Zn–In–Ge–O glass (32 at.% Zn, 10 at.% In, 3.7 at.% Ge and 54.3 at.% O) by r2SCAN+rVV10 (remark: a learned potential made the glass) → mass density 5.821 g/cm^3, modulus of elasticity 93.7 GPa, average cation CN 4.50, average distance between bonded atoms 2.017 Å, energy of formation from the elements -1.62 eV per atom
amorphous Ta44Hf32Sr24 oxide by r2SCAN with HSE06's shift (remark: a learned potential made the glass) → calculated optical band gap E_g from the Tauc plot 4.94 eV, refractive index at 633 nm 2.016